DFT results

tetragonal SrAg2GaS4 (I-42m), (100) surface, film thickness 6.7 Å / r2SCAN / DOS near EF (about ±0.2 eV) 0.553 states/eV per atom
Hf3ZrFe4 (P4/mmm), (110) surface, 4.4 Å film / PBEsol+DMFT / largest lasting magnetic moment of any d shell in the paramagnetic regime 0.837 μB / largest unscreened (instantaneous) d-shell local moment 1.928 μB / quasiparticle mass enhancement 1/Z 1.791
monoclinic Pb2SrCaTe4 (P2/m) / PBEsol / B0 41 GPa
TaReSi (P31m), Nb substituting for Ta, 1 in 9 / r2SCAN+SOC / DOS near EF (about ±0.4 eV) 0.532 states/eV per atom
tetragonal Sc3Cu2Zn (P4/mmm) / PBEsol / ΔEf -0.3 eV atom⁻¹
tetragonal RbCl2F (P4/mmm), (110) surface, film thickness 8.4 Å / HSE06 / valence band maximum below the vacuum level 7.3 eV
rhombohedral Cu2Ni3Ge2 (R-3m) / r2SCAN / atomic volume 12 Å³/atom
hexagonal TaNbC2 (P-6m2), neutral Nb self-interstitial, 32-atom supercell / PBEsol / DOS near EF (about ±0.4 eV) 0.390 states/eV per atom